Calculated properties

* LaPtSi [I41md, No. 109]: HSE06 (remark: without LO-TO splitting) top optical phonon 323 cm-1
* Hf2Zr2CN3 [P4mm]: PBEsol bulk modulus 267 GPa